Calculated properties

thermal ALD of CuAl2 on Al/Cu-terminated θ-CuAl2(101) from Cu(hfac)(vtms), then Al(CH3CH(CH2)CH3)3, doses: 10 Pa for 2 s then 100 Pa for 10 s, with 5 s purges, hfac: hexafluoroacetylacetonate, vtms: vinyltrimethylsilane, SiC5H12 / a mean-field microkinetic model on optB88-vdW//rev-vdW-DF2 (worse than guessing on published processes) (remark: this model missed its lab check; the precursor already loosens a ligand as it lands; the model has no sink for the precursor's carbon, so any that stays limits growth; saturation is unsure, as dense layers rebuild the surface; no growth of CuAl2, with solid AlF3 favoured; that may be false, as this functional puts deposition too far uphill; the co-reactant alone keeps depositing its own metal) / net growth per cycle of aluminum at a deposition temperature of 100 °C 0.00 atoms/nm² / net growth per cycle of copper at a deposition temperature of 100 °C 0.00 atoms/nm²
thermal ALD of CuAl on Al/Cu-terminated η2-CuAl(001) (axes b < c < a) from Cu(P(CH3)3)Cp, then AlCl3, then H2, doses: 10 Pa for 2 s then 100 Pa for 10 s then 100 Pa for 10 s, with 5 s purges / a mean-field microkinetic model on rev-vdW-DF2 (worse than guessing on published processes) (remark: this model missed its lab check; the precursor already loosens a ligand as it lands; the model has no sink for the precursor's carbon, so any that stays limits growth; saturation is unsure, as dense layers rebuild the surface; self-limited growth, off the film's composition) / net growth per cycle of aluminum at a deposition temperature of 100 °C 0.00 atoms/nm² / net growth per cycle of copper at a deposition temperature of 100 °C 0.85 atoms/nm²
thermal ALD of RuAl on Al/Ru-terminated RuAl(110) from Ru(tmm)(CO)3, then Al(C2H5)3, doses: 10 Pa for 2 s then 100 Pa for 10 s, with 5 s purges, tmm: trimethylenemethane / a mean-field microkinetic model on r²SCAN+rVV10//rev-vdW-DF2 (worse than guessing on published processes) (remark: this model missed its lab check; the model has no sink for the precursor's carbon, so any that stays limits growth; the slab's lower magnetic state isn't used; no growth of RuAl, with solid C favoured; that may be false, as this functional puts deposition too far uphill; the co-reactant alone keeps depositing its own metal; not yet steady) / net growth per cycle of aluminum at a deposition temperature of 300 °C 0.019 atoms/nm² / net growth per cycle of ruthenium at a deposition temperature of 300 °C 0.00 atoms/nm²
thermal ALD of Ni2Al3 on Al-terminated Ni2Al3(10-11) from Ni(dmap)2, then Al(N(CH3)2)3, then H2, doses: 10 Pa for 2 s then 100 Pa for 10 s then 100 Pa for 10 s, with 5 s purges, dmap: 1-dimethylamino-2-propoxide / a mean-field microkinetic model on r²SCAN+rVV10//rev-vdW-DF2 (worse than guessing on published processes) (remark: this model missed its lab check; growth from the precursor alone may be false; the precursor already loosens a ligand as it lands; the model has no sink for the precursor's carbon, so any that stays limits growth; saturation is unsure, as dense layers rebuild the surface; no growth of Ni2Al3, with solid Al2O3 favoured; that may be false, as this functional puts deposition too far uphill) / net growth per cycle of aluminum at a deposition temperature of 100 °C -0.0081 atoms/nm² / net growth per cycle of nickel at a deposition temperature of 100 °C 0.00 atoms/nm²